Relaxed structures from a DFT study of these cases:
- bis(cyclopentadienyl)dihydridomolybdenum adsorbed on a full inhibitor layer of acetic acid (bound by AcOH + OH* → C2H3O2* + H2O; 3.4 per nm²) on amorphous SiO2 with 4.1 OH per nm²
- the reaction O-H* + MoCp2H2 → O-MoH(C5H5)2* + H2 (MoCp2H2 = bis(cyclopentadienyl)dihydridomolybdenum) at a full inhibitor layer of acetic acid (bound by AcOH + OH* → C2H3O2* + H2O; 3.4 per nm²) on amorphous SiO2 with 4.1 OH per nm²
- the reaction [C2H3O2]* + MoCp2H2 → H* + [C2H3O2]MoH(C5H5)2 (MoCp2H2 = bis(cyclopentadienyl)dihydridomolybdenum) at a full inhibitor layer of acetic acid (bound by AcOH + OH* → C2H3O2* + H2O; 3.4 per nm²) on amorphous SiO2 with 4.1 OH per nm²
- bis(cyclopentadienyl)dihydridomolybdenum adsorbed on a full inhibitor layer of acetic acid (bound by AcOH + OH* → C2H3O2* + H2O; 3.4 per nm²), less one molecule per cell, on amorphous SiO2 with 4.1 OH per nm²
- the reaction O-H* + MoCp2H2 → O-MoH(C5H5)2* + H2 (MoCp2H2 = bis(cyclopentadienyl)dihydridomolybdenum) at a full inhibitor layer of acetic acid (bound by AcOH + OH* → C2H3O2* + H2O; 3.4 per nm²), less one molecule per cell, on amorphous SiO2 with 4.1 OH per nm²
- the reaction [C2H3O2]* + MoCp2H2 → H* + [C2H3O2]MoH(C5H5)2 (MoCp2H2 = bis(cyclopentadienyl)dihydridomolybdenum) at a full inhibitor layer of acetic acid (bound by AcOH + OH* → C2H3O2* + H2O; 3.4 per nm²), less one molecule per cell, on amorphous SiO2 with 4.1 OH per nm²

They can include metastable forms and reference structures, such as a clean host or a free molecule. Learned potentials proposed many of the starting structures, and made any amorphous part.

A slab (C6H18O62Si29), relaxed in r2SCAN+rVV10 with the first 34 atoms held:
115
Lattice="12.0481 0 0 -0.1842 12.0409 0 0 0 30" pbc="T T F"
H 6.495 8.504 6
H 1.397 2.37 6.221
H 5.891 4.253 6.189
H 11.44 11.547 6.235
O 0.269 11.591 6.618
O 0.771 2.226 6.933
O 8.161 3.645 7.092
H 10.633 4.226 7.212
Si 6.606 3.958 7.436
Si 6.571 8.685 7.449
Si 0.771 0.764 7.654
O 7.192 10.182 7.744
H 2.94 4.14 7.884
Si 9.444 3.98 8.027
O 5.941 2.668 8.148
O 7.549 7.546 8.092
O 5.076 8.57 8.086
O 2.237 0.405 8.21
O 6.488 5.182 8.481
O 9.145 0.083 8.704
O 11.695 0.874 8.784
O 9.067 5.368 8.81
O 3.884 10.753 8.875
O 9.703 2.679 8.951
Si 7.654 6.183 8.968
Si 7.948 10.878 9.001
Si 3.326 0.06 9.346
Si 10.2 1.178 9.301
Si 4.285 9.267 9.312
O 8.806 9.659 9.647
O 2.968 8.441 9.835
O 6.863 11.426 10.101
O 5.329 9.28 10.562
O 2.308 11.819 10.685
Si 3.002 4.3 9.331
O 2.991 5.893 9.477
O 4.475 1.166 9.666
Si 5.358 2.524 9.663
O 4.373 3.75 9.986
O 1.795 3.588 10.151
O 7.306 6.47 10.514
Si 2.847 7.028 10.588
O 6.544 2.676 10.78
O 10.319 1.071 10.903
Si 9.215 9.487 11.212
O 1.411 6.802 11.313
O 10.704 10.006 11.471
O 11.742 3.233 11.566
O 4.138 7.036 11.583
Si 1.312 3.306 11.675
O 9.013 7.976 11.727
Si 7.106 11.476 11.713
O 9.069 3.161 11.843
Si 10.479 2.308 11.935
Si 7.667 7.102 11.95
Si 4.972 8.404 11.924
O 7.885 0.884 12.046
Si 7.59 2.459 11.995
Si 2.011 0.289 12.137
O 8.214 10.39 12.091
O 1.986 1.922 12.218
O 0.323 11.823 12.338
O 6.413 7.976 12.519
O 1.704 4.571 12.641
Si 1.176 6.114 12.772
Si 11.444 10.591 12.784
O 5.889 11.243 12.757
O 3.98 9.25 12.877
O 7.987 5.945 13.014
O 0.285 9.342 13.296
O 2.748 11.61 13.259
O 10.733 1.782 13.426
O 11.714 6.104 13.38
O 7.1 2.855 13.496
H 9.295 3.856 13.729
O 1.94 7.162 13.767
O 10.403 11.213 13.873
Si 3.35 10.274 13.965
Si 1.142 8.473 14.363
Si 5.896 11.36 14.399
Si 10.264 0.653 14.495
Si 8.563 5.738 14.506
O 9.263 4.283 14.595
O 8.684 0.966 14.721
O 6.118 0.865 14.814
Si 7.363 1.889 14.797
Si 11.278 6.502 14.931
O 9.689 6.844 14.89
O 2.27 9.495 14.895
O 7.163 10.459 14.956
O 4.531 10.73 14.954
O 0.058 7.846 15.394
O 7.251 5.963 15.488
O 11.043 0.749 15.894
H 11.594 5.413 15.855
H 8.534 8.646 16.13
H 9.595 10.031 16.111
O 7.277 2.763 16.175
C 7.549 10.537 16.265
H 10.614 1.348 16.526
C 8.688 9.628 16.572
C 7.353 5.88 16.837
O 7.008 11.284 17.04
H 5.261 5.642 17.129
O 9.187 2.3 17.29
C 8.024 2.603 17.31
H 5.832 7.293 17.28
O 8.376 5.545 17.379
C 6.077 6.255 17.516
H 8.83 9.563 17.646
H 6.444 3.56 18.393
C 7.212 2.804 18.542
H 6.174 6.133 18.591
H 6.71 1.854 18.749
H 7.859 3.059 19.376

A slab (C8H20O64Si29), relaxed in r2SCAN+rVV10 with the first 34 atoms held:
121
Lattice="12.0481 0 0 -0.1842 12.0409 0 0 0 27.5" pbc="T T F"
H 6.495 8.504 6
H 1.397 2.37 6.221
H 5.891 4.253 6.189
H 11.44 11.547 6.235
O 0.269 11.591 6.618
O 0.771 2.226 6.933
O 8.161 3.645 7.092
H 10.633 4.226 7.212
Si 6.606 3.958 7.436
Si 6.571 8.685 7.449
Si 0.771 0.764 7.654
O 7.192 10.182 7.743
H 2.94 4.14 7.884
Si 9.444 3.98 8.027
O 5.941 2.668 8.148
O 7.549 7.546 8.092
O 5.076 8.57 8.086
O 2.237 0.405 8.21
O 6.488 5.182 8.481
O 9.145 0.083 8.704
O 11.695 0.874 8.784
O 9.067 5.368 8.81
O 3.884 10.753 8.875
O 9.703 2.679 8.951
Si 7.654 6.183 8.968
Si 7.948 10.878 9
Si 3.326 0.06 9.347
Si 10.2 1.178 9.301
Si 4.285 9.267 9.312
O 8.806 9.659 9.647
O 2.968 8.441 9.835
O 6.863 11.426 10.101
O 5.329 9.28 10.562
O 2.308 11.819 10.685
Si 2.996 4.294 9.332
O 2.988 5.888 9.476
O 4.473 1.164 9.663
Si 5.357 2.521 9.664
O 4.37 3.748 9.988
O 1.789 3.575 10.146
O 7.307 6.45 10.521
Si 2.837 7.024 10.585
O 6.53 2.65 10.796
O 10.322 1.092 10.91
Si 9.233 9.48 11.201
O 1.407 6.787 11.312
O 10.729 9.991 11.443
O 11.733 3.246 11.586
O 4.14 7.033 11.575
Si 1.304 3.305 11.675
O 9.024 7.969 11.708
Si 7.123 11.464 11.708
O 9.038 3.158 11.821
Si 7.677 7.102 11.941
Si 4.967 8.407 11.915
Si 10.453 2.336 11.955
Si 7.584 2.452 12.01
Si 2.021 0.285 12.143
O 7.879 0.869 12.092
O 8.23 10.378 12.079
O 1.98 1.919 12.222
O 0.342 11.803 12.366
O 6.412 7.977 12.506
O 1.722 4.572 12.625
O 5.898 11.189 12.737
Si 1.195 6.111 12.789
Si 11.425 10.589 12.777
O 3.967 9.245 12.863
O 7.996 5.986 13.058
O 0.227 9.337 13.346
O 2.783 11.622 13.261
O 10.721 1.8 13.447
O 11.724 6.106 13.39
O 7.05 2.82 13.51
H 4.874 5.986 13.642
O 1.96 7.212 13.72
O 10.322 11.227 13.785
Si 3.36 10.267 13.963
Si 1.155 8.481 14.365
Si 5.93 11.275 14.37
Si 10.245 0.643 14.476
H 5.907 4.874 14.534
C 5.209 5.703 14.642
Si 8.34 6.143 14.634
O 6.135 0.77 14.838
O 8.706 1.05 14.817
Si 7.323 1.86 14.804
O 9.699 7.006 14.836
Si 11.246 6.574 14.887
O 2.257 9.53 14.893
O 7.249 10.494 14.926
O 4.56 10.685 14.948
O 8.548 4.669 15.229
H 4.319 5.404 15.195
C 5.798 6.91 15.311
O 7.157 7.006 15.379
O 0.114 7.811 15.419
O 1.466 4.898 15.558
H 4.547 2.816 15.7
O 11.142 0.763 15.821
O 5.127 7.792 15.773
O 11.354 5.332 15.976
O 7.202 2.657 16.225
H 8.312 4.534 16.158
C 0.463 4.66 16.189
C 7.78 10.443 16.189
O 8.96 10.606 16.344
H 10.97 0.052 16.447
C 4.855 2.941 16.74
H 11.776 2.792 16.832
C 6.262 3.44 16.813
H 6.214 9.274 17.014
H 4.793 1.954 17.202
C 0.323 3.614 17.24
H 4.191 3.642 17.238
C 6.793 10.164 17.27
H 6.08 10.991 17.333
O 6.619 4.446 17.37
H 1.302 3.237 17.522
H 11.84 4.011 18.104
H 7.308 10.051 18.22

A slab (C18H32MoO64Si29), relaxed in r2SCAN+rVV10 with the first 34 atoms held:
144
Lattice="12.0481 0 0 -0.1842 12.0409 0 0 0 30" pbc="T T F"
H 6.495 8.504 6
H 1.397 2.37 6.221
H 5.891 4.253 6.189
H 11.44 11.547 6.235
O 0.269 11.591 6.618
O 0.771 2.226 6.933
O 8.161 3.645 7.092
H 10.633 4.226 7.212
Si 6.606 3.958 7.436
Si 6.571 8.685 7.449
Si 0.771 0.764 7.654
O 7.192 10.182 7.744
H 2.94 4.14 7.884
Si 9.444 3.98 8.027
O 5.941 2.668 8.148
O 7.549 7.546 8.092
O 5.076 8.57 8.086
O 2.237 0.405 8.21
O 6.488 5.182 8.481
O 9.145 0.083 8.704
O 11.695 0.874 8.784
O 9.067 5.368 8.81
O 3.884 10.753 8.875
O 9.703 2.679 8.951
Si 7.654 6.183 8.968
Si 7.948 10.878 9.001
Si 3.326 0.06 9.346
Si 10.2 1.178 9.301
Si 4.285 9.267 9.312
O 8.806 9.659 9.647
O 2.968 8.441 9.835
O 6.863 11.426 10.101
O 5.329 9.28 10.562
O 2.308 11.819 10.685
Si 3.027 4.306 9.323
O 3.097 5.903 9.409
Si 5.352 2.509 9.644
O 4.471 1.157 9.658
O 4.374 3.729 10.001
O 1.803 3.651 10.161
Si 2.878 7.007 10.534
O 7.359 6.391 10.563
O 6.565 2.625 10.706
O 10.328 1.093 10.911
O 1.412 6.74 11.166
Si 9.194 9.456 11.223
O 10.676 10.004 11.507
O 11.747 3.254 11.554
O 4.128 7.025 11.578
O 9.056 3.196 11.691
Si 1.309 3.336 11.673
O 8.991 7.949 11.75
Si 7.118 11.481 11.702
Si 10.451 2.372 11.915
Si 7.617 2.484 11.909
Si 4.963 8.399 11.91
Si 7.665 7.041 12.027
Si 1.979 0.3 12.126
O 7.873 0.894 12.101
O 8.194 10.373 12.086
O 1.984 1.943 12.211
O 0.279 11.872 12.347
O 6.392 7.961 12.494
O 1.678 4.607 12.654
Si 1.15 6.166 12.657
O 5.863 11.197 12.684
Si 11.337 10.688 12.818
O 3.967 9.247 12.86
O 11.669 6.234 13.178
O 7.066 2.991 13.344
O 7.897 6.028 13.277
O 2.712 11.612 13.253
O 10.631 1.922 13.448
O 0.165 9.482 13.453
O 1.907 7.263 13.601
O 10.217 11.383 13.783
Si 3.339 10.274 13.941
H 5.037 3.992 14.196
Si 1.119 8.512 14.336
Si 5.864 11.399 14.303
Si 10.104 0.795 14.485
H 5.088 6.532 14.483
O 5.993 0.932 14.581
Si 7.15 2.053 14.664
H 4.06 2.616 14.703
Si 11.247 6.556 14.737
O 9.75 7.071 14.734
O 8.571 1.298 14.851
Si 8.262 6.411 14.86
O 2.28 9.489 14.885
O 4.532 10.752 14.908
H 1.353 3.335 15.019
C 4.491 3.564 15.035
O 7.214 10.761 14.959
O 7.314 7.735 15.217
H 3.685 4.222 15.346
O 0.133 7.744 15.36
O 11.533 5.146 15.525
C 5.156 6.725 15.554
C 6.129 7.819 15.846
O 10.963 0.902 15.851
O 6.669 2.918 15.959
O 8.233 5.36 16.023
H 5.546 5.824 16.033
H 4.179 6.956 15.97
H 0.178 2.716 16.149
C 1.01 3.413 16.054
C 5.375 3.294 16.219
C 7.724 10.938 16.209
C 0.56 4.813 16.31
O 8.897 10.733 16.392
H 10.816 0.172 16.464
O 5.905 8.737 16.597
H 9.067 2.888 16.674
H 1.817 3.151 16.735
H 9.003 8.275 16.672
H 11.522 10.146 16.924
H 0.123 10.508 16.984
O 1.042 5.574 17.102
H 5.758 11.225 17.079
H 7.12 0.501 17.333
C 6.802 11.456 17.269
O 5.009 3.393 17.357
C 9.089 3.214 17.698
H 11.294 7.286 17.669
C 9.131 7.848 17.65
H 11.253 3.606 18.005
Mo 8.796 5.528 18.186
H 7.133 5.634 18.243
C 10.329 7.303 18.152
H 7.106 11.031 18.223
H 6.932 3.199 18.291
C 10.241 3.648 18.366
C 7.958 3.416 18.531
H 7.088 8.052 18.492
C 8.104 7.716 18.611
C 10.046 6.855 19.483
C 9.83 4.125 19.65
C 8.415 3.985 19.76
C 8.661 7.092 19.769
H 10.786 6.495 20.174
H 10.493 4.447 20.433
H 7.808 4.184 20.627
H 8.152 6.925 20.704

A slab (C18H30MoO64Si29), relaxed in r2SCAN+rVV10 with the first 34 atoms held:
142
Lattice="12.0481 0 0 -0.1842 12.0409 0 0 0 30" pbc="T T F"
H 6.495 8.504 6
H 1.397 2.37 6.221
H 5.891 4.253 6.189
H 11.44 11.547 6.235
O 0.269 11.591 6.618
O 0.771 2.226 6.933
O 8.161 3.645 7.092
H 10.633 4.226 7.212
Si 6.606 3.958 7.436
Si 6.571 8.685 7.449
Si 0.771 0.764 7.654
O 7.192 10.182 7.744
H 2.94 4.14 7.884
Si 9.444 3.98 8.027
O 5.941 2.668 8.148
O 7.549 7.546 8.092
O 5.076 8.57 8.086
O 2.237 0.405 8.21
O 6.488 5.182 8.481
O 9.145 0.083 8.704
O 11.695 0.874 8.784
O 9.067 5.368 8.81
O 3.884 10.753 8.875
O 9.703 2.679 8.951
Si 7.654 6.183 8.968
Si 7.948 10.878 9.001
Si 3.326 0.06 9.346
Si 10.2 1.178 9.301
Si 4.285 9.267 9.312
O 8.806 9.659 9.647
O 2.968 8.441 9.835
O 6.863 11.426 10.101
O 5.329 9.28 10.562
O 2.308 11.819 10.685
Si 3.026 4.306 9.323
O 3.098 5.903 9.41
Si 5.353 2.509 9.645
O 4.472 1.157 9.659
O 4.373 3.729 10.001
O 1.802 3.652 10.161
Si 2.88 7.008 10.535
O 7.356 6.392 10.562
O 6.566 2.628 10.709
O 10.327 1.091 10.912
O 1.416 6.742 11.171
Si 9.196 9.454 11.221
O 10.68 9.999 11.497
O 11.747 3.25 11.561
O 4.13 7.026 11.578
O 9.058 3.191 11.703
Si 1.31 3.335 11.674
O 8.99 7.948 11.748
Si 7.118 11.479 11.702
Si 10.453 2.365 11.922
Si 7.615 2.484 11.915
Si 4.963 8.401 11.911
Si 7.663 7.041 12.025
Si 1.979 0.3 12.126
O 7.869 0.894 12.103
O 8.198 10.374 12.085
O 1.987 1.943 12.21
O 0.278 11.874 12.342
O 6.392 7.962 12.496
O 1.679 4.605 12.656
Si 1.155 6.166 12.66
O 5.866 11.19 12.686
Si 11.341 10.682 12.807
O 3.966 9.247 12.861
O 11.673 6.237 13.178
O 7.896 6.023 13.271
O 2.71 11.612 13.253
O 7.063 2.989 13.352
O 0.176 9.478 13.435
O 10.639 1.908 13.453
O 1.911 7.26 13.608
O 10.217 11.37 13.771
Si 3.337 10.275 13.942
H 4.962 3.881 14.266
Si 1.121 8.513 14.333
Si 5.865 11.393 14.304
Si 10.104 0.777 14.482
H 5.102 6.424 14.484
O 5.998 0.926 14.582
Si 7.154 2.046 14.668
Si 11.24 6.57 14.731
O 9.744 7.086 14.714
O 8.574 1.288 14.847
H 3.976 2.529 14.829
Si 8.267 6.402 14.852
O 2.278 9.491 14.885
O 4.529 10.755 14.908
H 1.279 3.281 14.978
O 7.212 10.751 14.965
C 4.445 3.469 15.13
O 7.303 7.711 15.23
O 0.122 7.76 15.356
H 3.667 4.147 15.472
O 11.505 5.162 15.529
C 5.202 6.592 15.559
C 6.102 7.752 15.831
O 10.955 0.86 15.856
O 6.678 2.9 15.973
C 0.94 3.379 16.012
O 8.269 5.344 16.01
H 5.683 5.71 15.991
H 4.227 6.744 16.016
H 0.077 2.722 16.112
C 7.715 10.925 16.217
C 5.369 3.185 16.28
C 0.562 4.801 16.258
O 8.893 10.743 16.401
H 10.719 0.171 16.49
O 5.811 8.685 16.54
H 9.088 8.27 16.633
H 9.101 2.889 16.683
H 1.735 3.081 16.692
O 1.123 5.561 16.999
H 5.745 11.134 17.091
H 7.05 0.459 17.336
C 6.779 11.41 17.279
O 5.025 3.201 17.428
C 9.173 7.851 17.619
C 9.121 3.221 17.705
H 11.329 7.293 17.723
H 11.281 3.646 18.011
Mo 8.807 5.532 18.176
H 7.141 5.611 18.214
C 10.348 7.314 18.173
H 7.104 11.004 18.234
H 6.966 3.171 18.303
C 10.268 3.675 18.37
H 7.095 8.057 18.376
C 7.988 3.412 18.537
C 8.106 7.723 18.537
C 10.014 6.881 19.498
C 9.85 4.151 19.653
C 8.618 7.117 19.727
C 8.437 3.995 19.761
H 10.725 6.534 20.225
H 10.509 4.485 20.434
H 7.826 4.194 20.626
H 8.076 6.967 20.645

A slab (C8H20O64Si29), relaxed in r2SCAN+rVV10 with the first 34 atoms held:
121
Lattice="12.0481 0 0 -0.1842 12.0409 0 0 0 27.5" pbc="T T F"
H 6.495 8.504 6
H 1.397 2.37 6.221
H 5.891 4.253 6.189
H 11.44 11.547 6.235
O 0.269 11.591 6.618
O 0.771 2.226 6.933
O 8.161 3.645 7.092
H 10.633 4.226 7.212
Si 6.606 3.958 7.436
Si 6.571 8.685 7.449
Si 0.771 0.764 7.654
O 7.192 10.182 7.743
H 2.94 4.14 7.884
Si 9.444 3.98 8.027
O 5.941 2.668 8.148
O 7.549 7.546 8.092
O 5.076 8.57 8.086
O 2.237 0.405 8.21
O 6.488 5.182 8.481
O 9.145 0.083 8.704
O 11.695 0.874 8.784
O 9.067 5.368 8.81
O 3.884 10.753 8.875
O 9.703 2.679 8.951
Si 7.654 6.183 8.968
Si 7.948 10.878 9
Si 3.326 0.06 9.347
Si 10.2 1.178 9.301
Si 4.285 9.267 9.312
O 8.806 9.659 9.647
O 2.968 8.441 9.835
O 6.863 11.426 10.101
O 5.329 9.28 10.562
O 2.308 11.819 10.685
Si 3.001 4.3 9.328
O 2.997 5.895 9.46
O 4.47 1.165 9.662
Si 5.353 2.522 9.66
O 4.37 3.748 9.985
O 1.791 3.59 10.145
O 7.32 6.457 10.521
Si 2.849 7.02 10.58
O 6.53 2.642 10.781
O 10.33 1.099 10.909
Si 9.222 9.494 11.208
O 1.417 6.774 11.304
O 10.705 10.038 11.477
O 11.74 3.262 11.579
O 4.147 7.026 11.567
Si 1.312 3.317 11.672
O 9.031 7.983 11.713
Si 7.113 11.478 11.709
O 9.033 3.179 11.773
Si 10.445 2.367 11.926
Si 7.692 7.096 11.947
Si 4.98 8.388 11.914
Si 7.586 2.464 11.992
Si 2.02 0.297 12.137
O 7.888 0.879 12.089
O 8.218 10.389 12.089
O 1.985 1.928 12.216
O 0.336 11.833 12.383
O 6.426 7.967 12.512
O 1.73 4.57 12.636
O 5.884 11.207 12.732
Si 1.216 6.113 12.787
Si 11.409 10.633 12.804
O 3.983 9.23 12.87
O 8.066 5.977 13.039
O 2.78 11.62 13.25
O 10.682 1.849 13.432
O 11.749 6.092 13.403
O 0.192 9.374 13.382
O 7.068 2.846 13.483
O 1.954 7.249 13.7
Si 3.36 10.268 13.945
O 10.34 11.288 13.853
Si 1.14 8.499 14.362
Si 5.908 11.31 14.368
Si 10.216 0.723 14.486
O 5.569 5.595 14.608
Si 8.399 6.031 14.614
O 6.099 0.815 14.773
Si 7.284 1.9 14.79
O 8.673 1.069 14.861
Si 11.283 6.545 14.905
O 9.728 6.939 14.874
O 2.261 9.531 14.886
O 7.206 10.448 14.91
O 4.552 10.68 14.944
O 8.711 4.545 15.138
H 4.656 3.223 15.253
C 5.912 6.499 15.325
O 0.118 7.813 15.426
O 7.227 6.84 15.461
O 1.589 5.045 15.589
H 9.553 9.887 15.791
O 11.07 0.809 15.866
H 3.978 7.099 15.944
H 8.438 4.327 16.038
O 11.449 5.308 16
H 5.206 8.404 15.984
O 7.152 2.723 16.194
C 0.603 4.719 16.205
C 5.015 7.344 16.16
C 7.562 10.516 16.231
C 4.781 3.201 16.337
H 8.51 8.652 16.457
C 8.775 9.708 16.533
H 10.586 1.124 16.632
H 4.56 2.187 16.676
H 0.309 2.7 16.687
C 6.186 3.554 16.69
H 4.1 3.922 16.779
O 6.923 11.163 17.02
C 0.552 3.625 17.218
H 5.238 7.144 17.211
O 6.538 4.475 17.378
H 9.126 9.929 17.537
H 1.53 3.502 17.677
H 11.833 3.808 17.968

A slab (C18H32MoO64Si29), relaxed in r2SCAN+rVV10 with the first 34 atoms held:
144
Lattice="12.0481 0 0 -0.1842 12.0409 0 0 0 30" pbc="T T F"
H 6.495 8.504 6
H 1.397 2.37 6.221
H 5.891 4.253 6.189
H 11.44 11.547 6.235
O 0.269 11.591 6.618
O 0.771 2.226 6.933
O 8.161 3.645 7.092
H 10.633 4.226 7.212
Si 6.606 3.958 7.436
Si 6.571 8.685 7.449
Si 0.771 0.764 7.654
O 7.192 10.182 7.744
H 2.94 4.14 7.884
Si 9.444 3.98 8.027
O 5.941 2.668 8.148
O 7.549 7.546 8.092
O 5.076 8.57 8.086
O 2.237 0.405 8.21
O 6.488 5.182 8.481
O 9.145 0.083 8.704
O 11.695 0.874 8.784
O 9.067 5.368 8.81
O 3.884 10.753 8.875
O 9.703 2.679 8.951
Si 7.654 6.183 8.968
Si 7.948 10.878 9.001
Si 3.326 0.06 9.346
Si 10.2 1.178 9.301
Si 4.285 9.267 9.312
O 8.806 9.659 9.647
O 2.968 8.441 9.835
O 6.863 11.426 10.101
O 5.329 9.28 10.562
O 2.308 11.819 10.685
Si 3.001 4.321 9.327
O 3.014 5.915 9.448
Si 5.34 2.524 9.647
O 4.463 1.167 9.659
O 4.36 3.749 9.984
O 1.784 3.667 10.175
O 7.389 6.405 10.563
Si 2.854 7.028 10.579
O 6.524 2.643 10.748
O 10.315 1.09 10.909
Si 9.213 9.476 11.213
O 1.407 6.809 11.282
O 10.69 10.061 11.446
O 11.732 3.256 11.551
O 4.139 7.024 11.576
O 9.033 3.2 11.668
Si 1.294 3.362 11.689
Si 7.12 11.476 11.697
O 9.029 7.974 11.76
Si 10.428 2.383 11.893
Si 7.6 2.484 11.931
Si 4.985 8.386 11.912
Si 7.71 7.043 12.027
Si 2.008 0.346 12.118
O 7.858 0.893 12.097
O 8.228 10.399 12.086
O 2.016 1.985 12.208
O 0.289 11.966 12.321
O 6.428 7.957 12.49
O 1.609 4.628 12.691
Si 11.396 10.729 12.736
O 5.872 11.147 12.67
Si 1.108 6.189 12.754
O 3.962 9.235 12.849
O 8.03 6.003 13.235
O 0.308 9.529 13.242
O 2.745 11.649 13.237
O 11.619 6.281 13.301
O 10.593 1.925 13.425
O 7.129 2.95 13.41
O 1.863 7.257 13.742
O 10.305 11.352 13.79
Si 3.357 10.297 13.912
H 4.971 3.514 14.174
Si 1.113 8.612 14.3
Si 5.903 11.316 14.295
Si 10.151 0.769 14.459
O 6.052 0.843 14.563
Si 7.188 1.962 14.698
O 5.385 6.091 14.721
Si 11.246 6.722 14.848
O 8.608 1.169 14.866
Si 8.247 6.227 14.865
O 2.275 9.565 14.874
O 7.245 10.552 14.874
O 4.558 10.701 14.9
O 9.688 7.018 14.96
C 4.521 3.343 15.148
H 4.065 2.35 15.152
H 3.764 4.099 15.317
C 5.812 7.04 15.336
O 7.11 7.41 15.278
O -0.021 8.075 15.311
O 11.949 5.508 15.734
O 11.043 0.777 15.809
H 3.962 7.924 15.903
O 6.735 2.794 16.022
O 8.238 5.102 15.966
H 9.044 9.144 15.992
C 7.538 10.654 16.204
H 9.091 2.75 16.283
C 5.532 3.404 16.254
H 1.607 3.832 16.322
C 4.984 7.863 16.27
H 9.647 10.757 16.328
H 5.386 8.857 16.443
H 10.794 1.371 16.524
C 8.849 10.049 16.564
H 2.666 5.146 16.866
C 0.622 5.673 16.887
C 1.706 4.649 17.032
O 6.786 11.208 16.967
H 11.385 3.659 17.144
H 4.958 7.332 17.226
H 7.54 7.63 17.245
C 9.317 2.902 17.316
O 5.33 3.9 17.33
H 10.197 5.761 17.494
H 8.869 9.865 17.634
O 0.4 6.544 17.681
C 10.531 3.461 17.766
H 1.725 4.278 18.055
Mo 8.857 5.041 18.12
C 7.841 7.152 18.159
H 7.411 2.374 18.334
C 8.408 2.773 18.385
H 9.93 7.895 18.376
H 6.045 5.923 18.71
C 9.115 7.291 18.743
C 7.06 6.226 18.901
C 10.389 3.743 19.154
C 9.08 3.3 19.534
H 4.119 4.538 19.513
H 11.153 4.143 19.8
C 9.166 6.439 19.875
C 7.889 5.793 19.985
H 3.83 4.918 20.084
H 8.691 3.302 20.537
H 10.003 6.337 20.546
H 7.575 5.143 20.782

A slab (C18H30MoO64Si29), relaxed in r2SCAN+rVV10 with the first 34 atoms held:
142
Lattice="12.0481 0 0 -0.1842 12.0409 0 0 0 30" pbc="T T F"
H 6.495 8.504 6
H 1.397 2.37 6.221
H 5.891 4.253 6.189
H 11.44 11.547 6.235
O 0.269 11.591 6.618
O 0.771 2.226 6.933
O 8.161 3.645 7.092
H 10.633 4.226 7.212
Si 6.606 3.958 7.436
Si 6.571 8.685 7.449
Si 0.771 0.764 7.654
O 7.192 10.182 7.744
H 2.94 4.14 7.884
Si 9.444 3.98 8.027
O 5.941 2.668 8.148
O 7.549 7.546 8.092
O 5.076 8.57 8.086
O 2.237 0.405 8.21
O 6.488 5.182 8.481
O 9.145 0.083 8.704
O 11.695 0.874 8.784
O 9.067 5.368 8.81
O 3.884 10.753 8.875
O 9.703 2.679 8.951
Si 7.654 6.183 8.968
Si 7.948 10.878 9.001
Si 3.326 0.06 9.346
Si 10.2 1.178 9.301
Si 4.285 9.267 9.312
O 8.806 9.659 9.647
O 2.968 8.441 9.835
O 6.863 11.426 10.101
O 5.329 9.28 10.562
O 2.308 11.819 10.685
Si 3.018 4.309 9.321
O 3.092 5.904 9.405
O 4.474 1.156 9.658
Si 5.355 2.512 9.66
O 4.362 3.726 9.994
O 1.782 3.672 10.16
O 7.354 6.408 10.547
Si 2.881 7.009 10.531
O 6.515 2.63 10.794
O 10.3 1.081 10.91
O 1.404 6.768 11.148
Si 9.188 9.459 11.218
O 11.705 3.242 11.536
O 10.671 10.019 11.466
O 4.132 7.019 11.57
O 9.015 3.181 11.728
Si 1.267 3.35 11.662
Si 7.103 11.476 11.704
O 8.996 7.956 11.758
Si 10.412 2.361 11.909
Si 4.974 8.383 11.911
Si 7.577 2.474 12.002
Si 7.683 7.02 12.013
Si 1.975 0.321 12.115
O 7.854 0.881 12.132
O 8.195 10.379 12.086
O 1.964 1.964 12.199
O 0.267 11.904 12.314
O 6.404 7.928 12.506
O 1.571 4.632 12.648
Si 1.089 6.203 12.626
O 5.842 11.179 12.674
Si 11.364 10.685 12.761
O 3.962 9.233 12.855
O 11.588 6.354 13.101
O 7.998 5.923 13.163
O 2.693 11.617 13.245
O 0.217 9.482 13.344
O 10.623 1.888 13.436
O 7.125 2.922 13.498
O 1.859 7.254 13.609
O 10.271 11.324 13.795
Si 3.319 10.272 13.92
Si 1.091 8.524 14.309
Si 5.875 11.318 14.303
Si 10.17 0.737 14.481
O 6.088 0.83 14.641
O 5.531 5.676 14.75
Si 11.202 6.595 14.685
Si 7.237 1.946 14.793
H 0.349 2.869 14.794
Si 8.239 6.084 14.795
O 7.193 10.487 14.845
O 8.658 1.157 14.926
O 9.658 6.923 14.854
O 2.25 9.496 14.869
O 4.507 10.735 14.9
H 2.096 3.157 15.032
C 5.8 6.758 15.226
O 7.069 7.217 15.259
O 0.014 7.837 15.308
O 11.671 5.165 15.366
C 1.102 3.291 15.452
H 3.822 7.469 15.452
H 4.154 2.029 15.703
H 4.576 3.744 15.711
C 0.888 4.751 15.698
O 11.085 0.707 15.819
O 8.312 4.897 15.83
H 5.083 8.703 15.81
H 9.005 9.003 15.787
C 4.805 7.656 15.876
O 6.859 2.654 16.197
H 10.37 3.407 16.162
O 1.706 5.492 16.171
C 7.506 10.49 16.176
C 4.463 2.861 16.342
H 9.61 10.559 16.34
H 1.071 2.762 16.408
H 10.834 1.283 16.547
C 8.809 9.826 16.468
H 4.757 7.4 16.938
C 5.758 2.489 16.987
O 6.786 11.016 16.986
H 3.706 3.02 17.106
C 10.26 3.443 17.233
H 5.776 5.335 17.277
H 7.366 7.534 17.449
H 9.676 6.225 17.547
H 8.822 9.498 17.505
H 8.607 1.974 17.638
H 11.729 5.032 17.801
C 9.284 2.734 17.987
Mo 8.686 4.961 18.011
O 5.889 2.119 18.121
C 10.945 4.35 18.076
C 6.426 5.597 18.097
C 7.307 6.732 18.161
C 6.633 4.822 19.239
C 9.352 3.255 19.315
H 6.174 3.867 19.443
C 10.374 4.257 19.369
C 8.053 6.644 19.379
H 8.751 7.375 19.753
C 7.638 5.454 20.026
H 8.748 2.915 20.14
H 10.685 4.82 20.234
H 8.024 5.082 20.962
